DFT results

formula  space group  functional  energy separation between the highest and second-highest valence bands at the VBM k-point [eV]
6H-SiC  P63mc  a calculation of effective masses (r²SCAN on HSE06's structure, without spin-orbit coupling)  0.00